Calculated properties

the gas-phase dissociation Cr(CO)4(PMe3) → Cr(CO)4 + PMe3 was studied in ωB97M-V//ωB97X-D3(BJ) (remark: not checked against measurements), where its dissociation energy at 0 K equals 1.81 eV.